Calculated properties

trigonal ordered W₀.₂₅Mo₀.₇₅S₁.₇₅Te₀.₂₅ [P3m1] by MACE-MPA-0+D3(BJ) (machine-learned potential) → lowest zone-centre optic mode frequency (negative when imaginary) 14.11 cm-1
GeSb2S4 [R3m], -1.5% biaxial strain in the (0001) plane by LDA → volume per atom 21 A^3/atom
rutile CrO₂ by HSE (remark: not the ground state) → largest on-site spin moment 1.940 Bohr magnetons
orthorhombic MoTa [Cmmm] by GGA-PBEsol → lowest zone-centre optic mode frequency (negative when imaginary) 173.7 cm-1
Hf2ZrO6 [P-3m1], at 5 GPa by GGA-PBE → hole effective mass m_h* harmonically averaged over directions 0.717 m₀
hexagonal ordered W₀.₂₅Mo₀.₇₅S₂ [P6̄m2], +1.5% uniaxial strain along [11-20], other dimensions held by PET-OMat-S+D3(BJ) (machine-learned potential) → strain-induced change in total energy 2.439 meV/atom, σ (uniaxial, tension positive) 3.010 GPa
As2O3, sheet by HSE → calculated electronic band gap 5.6 eV
orthorhombic HfTi₂SrO₆ [Imm2] by SevenNet-0 (machine-learned potential) (remark: without LO-TO splitting) → top zone-centre optical mode 575 cm-1
GaS, 2D form, +3% biaxial strain in its plane by PET-MAD-S 1.6 (machine-learned potential) → strain-induced change in total energy 17.25 meV/atom, average in-plane stress (tensile positive) 3.031 N/m
tetragonal NbTiCN [P4/mmm] by r²SCAN → N(E) within ~0.2 eV of E_F 0.373 states/eV per atom, Fermi-surface average of v_F 7.378 10⁵ m/s
orthorhombic Al₃B₅N₈ [Amm2] by MACE-MPA-0+D3(BJ) (machine-learned potential) → formation enthalpy -1.0 eV/atom
rhombohedral ordered InAs₀.₄Sb₀.₆ [R3m], at 2 GPa by GGA-PBE → calculated electronic band gap 0.0 eV; vs measured: InAs0.4Sb0.6 (alloy, F-43m) at ambient pressure: optical gap = 0.1 eV (298 K, approximate composition of gap minimum; may be raised by Moss-Burstein shift, optical absorption)